With r2SCAN+U, we obtain for Ti2VO3(PO4) (P1) an electron effective mass along a direction 12° from [100] of 4.1 m0, a conduction-band effective mass at 5° to the b direction of 6.8 m0 and an effective electron mass at 9° to the ab-plane normal of 24 m0.
Calculations on DyHCl2 (P63/mmc) with r2SCAN+rVV10 yield an electron effective mass in the ab plane of 1.0 m0 and an electron effective mass along c of 3.6 m0.
With r²SCAN, we obtain for YZnInS₃ (#63) an effective electron mass in the a direction of 0.57 m0, an electron effective mass me* along the b direction of 0.90 m0 and an electron effective mass along c of 1.1 m0.
With r2SCAN+rVV10, we obtain for Rb₂Ba(SeO₃)₂ (#166) an electron effective mass in the ab plane of 2.4 m0 and an electron effective mass along c of 1.3 m0.
With r2SCAN+rVV10, we obtain for Cs₂RbPb₂Cl₇ (#139) an electron effective mass in the ab plane of 0.29 m0 and an electron effective mass along c of 6.4 m0.
With r²SCAN, we obtain for GaPOSe₃ (#1) a mn* at 19° to the bc-plane normal of 0.58 m0, an effective mass of electrons at an angle of 17° to the crystallographic c axis of 1.1 m0 and a me* (23° from [011]) of 2.6 m0.
With r2SCAN+U, we obtain for Ti₂WO₆ (#12) an electron effective mass me* along the b direction of 0.97 m0, an effective electron mass at 17° to the ab-plane normal of 1.3 m0 and an electron effective mass along a direction 17° from [100] of 2.2 m0.
With r2SCAN+rVV10, we obtain for C₆H₁₁Cl₃O₂ (#4) an electron effective mass me* along the b direction of 5.8 m0 and a mn* at 37° to the bc-plane normal of 22 m0.
Calculations on Cs3MgMn2Cl9 (R3m) with r2SCAN+U+rVV10 yield an electron effective mass in the ab plane of 11 m0.
With r²SCAN, we obtain for Ca11Si4O18S (I4/mmm) an electron effective mass in the ab plane of 0.46 m0 and an electron effective mass along c of 0.53 m0.
With r2SCAN+U, we obtain for UNbO5 (P2221) an electron effective mass along c of 1.2 m0, an electron effective mass me* along the b direction of 1.6 m0 and an effective electron mass in the a direction of 25 m0.
With r²SCAN, we obtain for RhSbTe (#29) an effective electron mass in the a direction of 0.73 m0, an electron effective mass along c of 1.1 m0 and an electron effective mass me* along the b direction of 1.4 m0.